Calculated properties

| crystal | space group | system | functional | cleavage energy [J/m²] |
|---|---|---|---|---|
| bismuth(III) telluride | R-3m | sheet, 1 layer | PBE+D3(BJ) | 0.47 |
| NbWS2Se2 | Cm | sheet, 2 layers | PBE+D3(BJ) | 0.68 |